Computed values

DFT (PBEsol) predicts that ordered InP0.25Sb0.75 (Pmm2) (+2.4% uniaxial strain along [001]) has a volume of 32 Å³/atom.
MACE-MPA-0 (machine-learned potential) predicts that MnFe2CoPt8 (Pmm2) has a G_Hill of 98.17 GPa and a Young's modulus E in the Hill approximation of 258.6 GPa.